monoclinic AgSbO<sub>2</sub> in C2/m by PBEsol → average distance from the Sb site to its 5 nearest neighbors 2.179 Å
GeZrBi<sub>2</sub>Br<sub>2</sub>, ultrathin sheet, on the lattice of HfZrBi2Br2 by HSE06 (remark: doubtful: this k-mesh is coarse for a metal) → workfunction 4.40 eV
Hf4C3N in Pm-3m, +1.6% biaxial strain in the (001) plane by PBE → calculated E<sub>gap</sub> 0.00 eV
α-Sn in Fd-3m, +1.5% uniaxial strain along [111] by PBEsol → cell parameter a 6.539 Å, D<sub>calc</sub> 5.641 g/cm3, nearest-neighbor distance averaged over all atoms 2.829 Å, shortest Sn–X distance (X in the first shell) 2.829 Å, first-shell Sn bond distance (max.) 2.841 Å, average transverse strain -0.372 %; vs experiment: unstrained Sn (gray tin, diamond, Fd-3m): a = 6.46 Å (298 K); unstrained Sn (α (gray tin, diamond cubic), Fd-3m): density = 5.77 g/cm³
monoclinic CrTiCN in Cm, +2.4% biaxial strain in the (001) plane by PBEsol → cell parameter a 5.183 Å, b lattice parameter 3.062 Å, unit-cell edge length c 4.997 Å, D<sub>calc</sub> 5.634 g/cm3, nearest-neighbor distance averaged over all atoms 2.079 Å, shortest Cr–X distance (X in the first shell) 2.052 Å
tetragonal La<sub>3</sub>In<sub>4</sub>Ge in I4/mcm, +0.75% biaxial strain in the (110) plane by PBEsol → average volume per atom 27.5 Å3/atom
monoclinic YCu<sub>2</sub>InO<sub>4</sub> in C2/m by PBEsol (remark: doubtful) → directionally averaged hole effective mass (harmonic mean) 2.653 mₑ
cubic silver oxide in Pn-3m, +1.6% biaxial strain in the (110) plane by PBEsol → softest optical mode frequency at q = 0 (negative if unstable) 40.76 cm^-1
rhombohedral Pb<sub>5</sub>C<sub>4</sub>Ge in R3m, at 1 GPa by PW91 → density of states N(E) averaged over approximately E<sub>F</sub> ± 0.2 eV 0.193 states/eV per atom
cubic perovskite CaSnO3 in Pm-3m by WC (remark: doubtful) → directionally averaged hole effective mass (harmonic mean) 1.002 mₑ
trigonal NbMoN<sub>2</sub> in P-3m1, at 15 GPa by SCAN → calculated E<sub>gap</sub> 0.00 eV
orthorhombic TiCoNi<sub>2</sub>Al<sub>2</sub> in Amm2, +0.8% uniaxial strain along [010] by MACE-MPA-0 (machine-learned potential) → strain energy E<sub>s</sub> 0.421 meV per atom, uniaxial stress σ (positive in tension) 1.367 GPa
orthorhombic ordered W<sub>0.75</sub>Mo<sub>0.25</sub>N in Pmm2, -0.8% biaxial strain in the (100) plane by PET-MAD-S 1.6 (machine-learned potential) → average volume per atom 10.0 Å3/atom
rhombohedral MgBi<sub>2</sub>TiO<sub>6</sub> in R3, +0.8% biaxial strain in the (0001) plane by RPBE (remark: doubtful) → directionally averaged hole effective mass (harmonic mean) 1.502 mₑ
FeNi in R-3m, on the lattice of FePd by PBEsol → calculated E<sub>gap</sub> 0.00 eV
orthorhombic PdNiGeSi in Pmn2<sub>1</sub>, +1.5% biaxial strain in the (001) plane by PET-OMAD-S (machine-learned potential) → average volume per atom 14.1 Å3/atom
orthorhombic PtCu<sub>5</sub> in Cmmm by r2SCAN → density of states N(E) averaged over approximately E<sub>F</sub> ± 0.2 eV 0.292 states/eV per atom
zinc-blende beryllium oxide by PBEsol → Poisson's ratio (Voigt–Reuss–Hill average) 0.214, polycrystalline longitudinal elastic wave velocity v<sub>l</sub> 11.82 km/s, shear sound speed (polycrystalline) 7.130 km/s, elastic Debye temperature θ<sub>D</sub> 1234 K; vs experiment: BeO (P63mc): Poisson's ratio = 0.26 (ceramic, 99.5% BeO), longitudinal speed of sound = 11636 m/s (ceramic, 99.5% pure, density 2.86 g/cm3, goniometric acoustic velocity), transverse speed of sound = 7059 m/s (ceramic, 99.5% pure, density 2.86 g/cm3, goniometric acoustic velocity), Debye temperature = 1173 K
wurtzite copper hydride, -1% biaxial strain in the (10-10) plane by CHGNet 0.3.0 (machine-learned potential) → strain energy E<sub>s</sub> 0.364 meV per atom, direction-averaged in-plane stress σ<sub>ip</sub> (positive for tension) -0.603 GPa
orthorhombic PdPtGe<sub>2</sub> in Pmc2<sub>1</sub> by MACE-MPA-0 (machine-learned potential) → average volume per atom 16.6 Å3/atom
trigonal TaWS<sub>2</sub>Se<sub>2</sub> in P3m1, +1% biaxial strain in the (0001) plane by PBE+D3(BJ) → density of states N(E) averaged over approximately E<sub>F</sub> ± 0.4 eV 0.342 states/eV per atom, strain energy E<sub>s</sub> 2.797 meV per atom, direction-averaged in-plane stress σ<sub>ip</sub> (positive for tension) 2.417 GPa
tetragonal strontium magnesium tungstate, -1% biaxial strain in the (001) plane by PET-OMat-S (machine-learned potential) → average volume per atom 12.7 Å3/atom
tetragonal Nd<sub>3</sub>V<sub>4</sub>Cd<sub>3</sub> in I-4 by PBE → formation enthalpy 0.29 eV/atom
monoclinic SnSi<sub>5</sub>Ge<sub>6</sub> in C2, +1% uniaxial strain along [010] by GFN1-xTB (tight binding) → average volume per atom 23.8 Å3/atom